{"compound": "InGaZnO4 in the amorphous state", "system": "In atom (bonded to 5 O; 2.64 Å from the defect) at an O vacancy (charge 0; the missing O was bonded to 3 In and 1 Zn; nearest metals In at 1.7 Å, Zn at 1.7 Å, In at 2.3 Å, In at 2.6 Å and Ga at 3.6 Å)", "method": "HSE06 on r2SCAN geometries", "remark": "such values missed their lab check, which had only other elements; a learned potential made the glass", "C_Q(¹¹⁵In) [MHz]": 297}